Simulation summary

Formula; System; Method; Fe 3d contribution to the hole orbital after ionisation without geometry relaxation [%]; C 2p contribution to the hole orbital after ionisation without geometry relaxation [%]; O 2p contribution to the hole orbital after ionisation without geometry relaxation [%]; Root-mean-square orbital radius r_rms of the electron removed by vertical ionization [Å]
gaseous Fe(CO)4(N2); name: tetracarbonyl(dinitrogen)iron; ωB97M-V//ωB97X-D3(BJ); 61; 17; 13; 1.5